DFT results

EuIrSb (I4_1md, no. 109)
functional: DFT-r2SCAN
formation enthalpy: -0.73 eV/atom

Cs2HgCl2 (P4/nmm, no. 129)
functional: r2SCAN+rVV10
formation enthalpy: -1.76 eV/atom

LiIO4 (P21/c)
functional: DFT-r2SCAN
cell volume per atom: 11.1 Å^3/atom

Y6WO12 (R-3, no. 148)
functional: DFT-PBE
theoretical bandgap: 3.13 eV